Calculated properties

amorphous In-Ga-Zn oxide (In:Ga:Zn = 1:4:1), O atom (bonded to 3 Ga; 2.00 Å from the defect) at an O vacancy holding one H (charge -1; as H on metal; the missing O was bonded to 3 Ga; nearest metals Ga at 1.5 Å, Ga at 2.1 Å, Ga at 2.4 Å, Ga at 3.7 Å and Ga at 3.8 Å) by r²SCAN (remark: not checked against measurements; a learned potential made the glass; metals trap two of the electrons, and in HSE06 such forms are almost never as stable as charge +1; without the cell's charged background, about 0.2 eV higher per unit of positive charge; with the core hole its sign may differ) => initial-state chemical shift of the O 1s binding energy from its mean in the defect-free film 0.08 eV, O 1s BE shift (initial state only, same atom, defective minus pristine) 0.32 eV
the reactant complex of the gas-phase abstraction Pt(CH3)2(cod) + NH2 → Pt(CH2)(CH3)(cod) + NH3, doublet; cod: 1,5-cyclooctadiene by ωB97X-D3(BJ) => C-H bond length (bond that breaks during the reaction) 1.10 Å, C-H MBO (bond broken on reaction) 0.93, N–H distance (bond formed in the reaction) 2.88 Å, N-H Mayer bond order (bond formed by the reaction) 0.00
NbAl3 (space group I4/mmm), B migration by the interstitial mechanism, at the highest saddle for diffusion in three dimensions, B next to 3 Al and 1 Nb by r²SCAN (remark: rough, from a coarse k-mesh) => trace of the relaxation volume tensor 13.6 Å³
Al substituting for Mo at the coincidence interface of tetragonal MoSi2(110) with Ti-terminated TiN(111), one solute atom per 0.71 nm², matched at 4:9 surface cells, rotated by 0.1°, TiN strained by 0.9% and 0.6% by r²SCAN (remark: not checked against measurements; an idealized interface, with no sites tried inside the TiN; the conductor would break within itself first) => energy of segregation to the TiN free surface created by fracture, from a substitutional site in bulk MoSi2 (negative if exothermic) -2.09 eV